Computed values

| Crystal | Symmetry | System | Functional | Sn Mössbauer shift δ (w.r.t. CaSnO3 or SnO2) [mm/s] | Sn quadrupole splitting [mm/s] | Vzz at the Sn nucleus [×10²¹ V/m²] | ηQ(Sn) |
|---|---|---|---|---|---|---|---|
| Mg8Ag2Sn | C2/m | 119Sn Mössbauer spectrum | r²SCAN | 2.19 | -0.94 | 11.2 | 0.28 |